DFT results

tetragonal CdPtSeTe (P4/mmm)
functional: r2SCAN+SOC
E_f: -0.25 eV/atom

rhombohedral AlInO₃ (R3m)
functional: DFT-PBE
volume per atom: 11.3 Å3/atom